crystal; space group; method; result
KPbCr2F9; Pnma, No. 62; r2SCAN+U; "dE_g/dP 10.3 meV/GPa; calculated hydrostatic deformation potential of the gap (dE_g/dlnV) -0.53 eV; calculated direct-gap volume deformation potential aV -0.54 eV; volume dependence of the magnetic moment, ∂ln m/∂ln V 0.04; bulk modulus B 51.7 GPa"
MgV4O8F4; P1, No. 1; r2SCAN+U; "minimum V–O interatomic distance 1.64 Å; minimum V–F interatomic distance 1.86 Å; minimum Mg–F interatomic distance 2.01 Å"
CaPtInGa; C2/m; r²SCAN; "main component Vzz of the EFG tensor at Ca 3.05 ×10²¹ V/m²; (Vxx − Vyy)/Vzz at the Ca site 0.96; absolute value of eQV_zz/h at the calcium nucleus 3.01 MHz; highest-frequency Ca NQR line 0.581 MHz; main component Vzz of the EFG tensor at In 7.75 ×10²¹ V/m²; (Vxx − Vyy)/Vzz at the In site 0.69"
K3Er3ZrSe8; R-3m, No. 166; r2SCAN+rVV10; electron effective mass 0.85 mₑ
Yb3Pd4; R-3; r²SCAN; "Drude plasma energy ħΩ_p 2.62 eV; r.m.s. Fermi speed 1.36 ×10⁵ m/s; resistivity–mean free path product (ρλ) 22.7 ×10⁻¹⁶ Ω m²; minimum plasma frequency 2.47 eV; maximum plasma frequency 2.69 eV; ρ × λ (best axis) 22.2 ×10⁻¹⁶ Ω m²"
MnFeGa; I4mm, No. 107; r²SCAN; "on-site magnetic moment m_Mn 3.48 μ_B; on-site magnetic moment m_Fe 2.72 μ_B; on-site magnetic moment m_Ga -0.12 μ_B"
Tl2YNpCl8; P2/m, No. 10; r2SCAN+U; net magnetization 0.33 μB per atom
silicon monophosphide (SiP); C2/m, No. 12; r2SCAN+rVV10; minimum Si–P interatomic distance 2.26 Å